{"compound": "cubic ScNiSb(110) with a fcc Al(111) overlayer", "method": "r2SCAN+rVV10", "smallest cross-interface atomic separation [Å]": 2.38, "dipole-induced potential shift at the interface [eV]": 0.241}
{"compound": "L12 ScAl3", "method": "DFT-r2SCAN", "shear elastic modulus [GPa]": 80, "modulus of elasticity [GPa]": 188, "measured": "shear modulus 68 GPa (L1_2, 298 K), Young's modulus 166 GPa (L1_2, 298 K)"}
{"compound": "monoclinic Ga2Se3(010) with a rutile IrO2(100) overlayer", "method": "r2SCAN+rVV10", "remark": "this method failed a lab check: work of separation", "work of separation W_sep [J/m^2]": 1.24}
{"compound": "Fm-3m Al(100) on Pnma HfSi(210)", "method": "r2SCAN+rVV10", "work of separation W_sep [J/m^2]": 2.24, "smallest cross-interface atomic separation [Å]": 2.40, "contact potential difference Φ(Al) − Φ(HfSi) [eV]": 0.220}
{"compound": "orthorhombic InBr(010) with a bcc W(110) overlayer, lattice match 2", "method": "r2SCAN+rVV10", "smallest cross-interface atomic separation [Å]": 2.86, "dipole-induced potential shift at the interface [eV]": 1.44}
{"compound": "full-Heusler Fe2MnGe", "system": "(100) surface", "method": "DFT-r2SCAN", "surface energy per unit area [J/m^2]": 1.70}
{"compound": "trigonal La2O2Se(01-11) with a cubic LaPd3(100) overlayer", "method": "r2SCAN+rVV10", "smallest cross-interface atomic separation [Å]": 2.38, "dipole-induced potential shift at the interface [eV]": 1.48}
{"compound": "Fm-3m Ar(100) on Fm-3m PrN(100)", "method": "r2SCAN+rVV10 with HSE06 band edges", "remark": "4f levels left out", "barrier height for holes going from Ar to PrN [eV]": -7.98, "barrier height for electrons going from PrN to Ar [eV]": 2.01}
{"compound": "M-LiTa3O8(110) with a cubic Nb3Pt(110) overlayer", "method": "r2SCAN+rVV10", "smallest cross-interface atomic separation [Å]": 2.08, "dipole-induced potential shift at the interface [eV]": -1.15}
{"compound": "monoclinic Hf2Te(001) with a hexagonal Ti(10-10) overlayer", "method": "r2SCAN+rVV10", "work of separation W_sep [J/m^2]": 2.52, "smallest cross-interface atomic separation [Å]": 2.73, "contact potential difference Φ(Ti) − Φ(Hf2Te) [eV]": 0.558}
{"compound": "hexagonal MoSe2(0001)/antifluorite Na2O(111) interface", "method": "r2SCAN+rVV10 with HSE06 band edges", "barrier height for holes going from MoSe2 to Na2O [eV]": -0.257, "barrier height for electrons going from Na2O to MoSe2 [eV]": -2.45}
{"compound": "Rb2LaNb2O7Cl", "space_group": "P4/mmm", "method": "an optimally tuned hybrid (PBE-based)", "tuned percentage of short-range HF exchange [%]": 51.7, "second central moment of the Wannier function used in the tuning procedure [Å²]": 1.58}
{"compound": "cubic SrTiO3(100) contacted by pyrite-type CuS2(100)", "method": "r2SCAN+rVV10 with HSE06 band edges", "remark": "this method failed a lab check: a barrier's change between two metals on one substrate", "φ_Bn [eV]": 1.97, "φ_Bp [eV]": 1.37}
{"compound": "β-Al1.25In0.5Ga0.25O3/β-(Al0.75In0.25)2O3 heterojunction on β-Ga2O3(−201)", "method": "a dielectric-dependent hybrid+SOC", "barrier height for electrons going from β-Al1.25In0.5Ga0.25O3 to β-(Al0.75In0.25)2O3 [eV]": 0.379, "theoretical E_g(β-Al1.25In0.5Ga0.25O3) [eV]": 5.59, "theoretical E_g(β-(Al0.75In0.25)2O3) [eV]": 6.11}
{"compound": "tetragonal PbClF(001)/cubic InP(100) interface", "method": "r2SCAN+rVV10 with HSE06 band edges", "barrier height for holes going from PbClF to InP [eV]": -2.72, "barrier height for electrons going from InP to PbClF [eV]": 0.188}
{"compound": "cubic GaSb(110)/c-BN(110) interface", "method": "r2SCAN+rVV10 with HSE06 band edges", "barrier height for holes going from GaSb to BN [eV]": 2.28, "barrier height for electrons going from BN to GaSb [eV]": -2.90}
{"compound": "monolayer CdCl2 stacked on monolayer phosphorene", "method": "r2SCAN+rVV10 with HSE06 band edges", "remark": "this method failed a lab check: barrier for holes", "barrier height for holes going from phosphorene to CdCl2 [eV]": 3.54}
{"compound": "orthorhombic TlF(100) with a cubic GaN(110) overlayer", "method": "r2SCAN+rVV10", "work of separation W_sep [J/m^2]": 0.581, "smallest cross-interface atomic separation [Å]": 1.89, "dipole-induced potential shift at the interface [eV]": 0.858}
{"compound": "Fm-3m Pt(100) on I41md TaP(103), fit 2", "method": "r2SCAN+rVV10", "work of separation W_sep [J/m^2]": 4.17, "smallest cross-interface atomic separation [Å]": 2.24, "contact potential difference Φ(Pt) − Φ(TaP) [eV]": 0.874}
{"compound": "TcCoIn", "space_group": "I4mm", "system": "(102) surface", "method": "DFT-r2SCAN", "surface energy per unit area [J/m^2]": 1.46}
{"compound": "Mg(OH)2 on MoS2", "method": "r2SCAN+rVV10", "binding energy per unit area [meV Å⁻²]": 15.2, "interlayer distance d [Å]": 2.40, "interface dipole (ID) [eV]": -0.190}
{"compound": "ZnS0.3125Te0.6875/Hg0.125Zn0.6875Cd0.0625Mg0.125S0.9375Se0.0625 on GaAs(001)", "method": "HSE06+SOC", "barrier height for electrons going from ZnS0.3125Te0.6875 to Hg0.125Zn0.6875Cd0.0625Mg0.125S0.9375Se0.0625 [eV]": -0.523, "barrier height for holes going from ZnS0.3125Te0.6875 to Hg0.125Zn0.6875Cd0.0625Mg0.125S0.9375Se0.0625 [eV]": 1.38, "theoretical E_g(ZnS0.3125Te0.6875) [eV]": 1.68, "theoretical E_g(Hg0.125Zn0.6875Cd0.0625Mg0.125S0.9375Se0.0625) [eV]": 2.54}
{"compound": "Sc6Sn2O", "space_group": "Fm-3m", "method": "DFT-r2SCAN", "shear elastic modulus [GPa]": 46, "modulus of elasticity [GPa]": 117}
{"compound": "rhombohedral Ba2NF(10-14) with a tetragonal NbAs(001) overlayer", "method": "r2SCAN+rVV10", "smallest cross-interface atomic separation [Å]": 1.87, "dipole-induced potential shift at the interface [eV]": 3.49}
{"compound": "Sc3Ga4", "space_group": "Immm", "system": "(001) surface", "method": "DFT-r2SCAN", "vacuum work function [eV]": 2.68}
{"compound": "I4/mmm Ba2HfS4(001) on R-3c Fe2O3(10-11)", "method": "r2SCAN+rVV10 with HSE06 band edges", "barrier height for holes going from Ba2HfS4 to Fe2O3 [eV]": 0.622, "barrier height for electrons going from Fe2O3 to Ba2HfS4 [eV]": -1.20}
{"compound": "cubic Na2S(111)/hexagonal BN(0001) interface", "method": "r2SCAN+rVV10 with HSE06 band edges", "barrier height for holes going from Na2S to BN [eV]": 2.03, "barrier height for electrons going from BN to Na2S [eV]": 0.101}
{"compound": "monoclinic AlNbO4(110) with a tetragonal Ni3P(110) overlayer", "method": "r2SCAN+rVV10", "remark": "this method failed a lab check: work of separation", "work of separation W_sep [J/m^2]": 0.983}
{"compound": "bcc Mo(110) with a rhombohedral PdCoO2(01-12) overlayer", "method": "r2SCAN+rVV10", "work of separation W_sep [J/m^2]": 3.69, "smallest cross-interface atomic separation [Å]": 1.99, "contact potential difference Φ(PdCoO2) − Φ(Mo) [eV]": 0.328}
{"compound": "orthorhombic AlInN2(010) [wurtzite (10-10)] with a L10 MnPt(101) overlayer", "method": "r2SCAN+rVV10", "remark": "this method failed a lab check: work of separation", "work of separation W_sep [J/m^2]": 2.35}
{"compound": "rhombohedral MoS2(0001) with a fcc Al(111) overlayer", "method": "r2SCAN+rVV10", "remark": "this method failed a lab check: work of separation", "work of separation W_sep [J/m^2]": 0.480}
{"compound": "AlPSb (Sb fraction 0.125)/AlPSb (Sb fraction 0.25) heterojunction on AlP(001)", "method": "HSE06+SOC", "barrier height for electrons going from AlP0.875Sb0.125 to AlP0.75Sb0.25 [eV]": -0.00235, "barrier height for holes going from AlP0.875Sb0.125 to AlP0.75Sb0.25 [eV]": -0.415, "theoretical E_g(AlP0.875Sb0.125) [eV]": 1.58, "theoretical E_g(AlP0.75Sb0.25) [eV]": 1.16}